Computed values

Crystal, Space group, Case, Theory, Theoretical bandgap [eV], lab value
strontium nickel oxide SrNi3O6, C2/m, -, r2SCAN+U, 0.6, -
Cs-Pt-Ag compound CsPtAg, P4_2/mmc, -, hybrid DFT (HSE06), 0.0, -
LaAsS, Pnma, -, hybrid DFT (HSE06), 0.0, -
silver sulfide Ag5S3, P2_1/m, spin-restricted, r2SCAN+rVV10, 1.3, -
ScRuN, Pmma, no spin, DFT (r2SCAN), 0.0, -
Ga3MoO6, Ia-3, -, hybrid DFT (HSE06), 2.2, -
NiGa2Sb3, Imm2, -, r2SCAN+rVV10, 0.0, -
Fe-Ga-Al compound Fe2Ga3Al5, Pc, -, DFT (r2SCAN), 0.0, -
vanadium selenide VSe2, Pa-3, -, HSE06+D3, 1.8, -
B2S, P-3m1, -, hybrid DFT (HSE06), 0.0, -
aluminum selenide Al2Se3, Cmce, spin-restricted, r2SCAN+rVV10, 2.6, "Al2Se3 (wurtzite, P63mc): band gap = 3.1 eV (298 K)"
hexagonal perovskite Ba5Ta4O15, -, -, hybrid DFT (HSE06), 4.5, optical gap = 4.06 eV (undoped)
zirconium titanium nitride Zr2TiN4, P2_1/m, -, DFT (r2SCAN), 0.1, -
YCu3Sb3, Pmn21, -, r2SCAN+rVV10, 0.0, -
yttrium vanadium telluride Y2VTe5, Pbcm, -, r2SCAN+rVV10, 0.0, -
jarandolite (CaB3O4(OH)3), -, -, r2SCAN0, 8.8, -